First-principles data

Task: estimate the DFT-PBEsol result for tetragonal NiFeZr6 (space group I4/mmm).
Answer: net moment 0.1 μB per atom

Q: What does MACE-MPA-0 (machine-learned potential) give for cubic B4SbAs3 (space group P-43m)?
A: The bulk modulus is 161 GPa.

Task: estimate the OFR2 result for orthorhombic CaSe2 (space group Pna2_1).
Answer: hole mass (harmonic mean over directions) 0.412 m_e

Task: estimate the GFN1-xTB (tight binding) result for orthorhombic Si2C3 (space group Imm2) (under 1 GPa).
Answer: density of states within about 0.2 eV of the Fermi level 0.203 states/eV per atom

Q: What does r²SCAN+rVV10 give for LaPdAs (space group I41md)?
A: The volume is 22 Å³ per atom.

Task: estimate the GLLB-SC result for Sr5N2Se2 (space group C2/m).
Answer: mean electron mass 0.32 electron masses

Q: What does hybrid DFT (HSE06) give for orthorhombic TaCuLi2Se2S2 (space group Fmm2)?
A: The energy of formation is -1.0 eV per atom.

Q: What does DFT (r2SCAN) give for orthorhombic Sc3S (space group Cmcm) (uniaxial [010] strain of -3%)?
A: The volume is 20 Å³ per atom.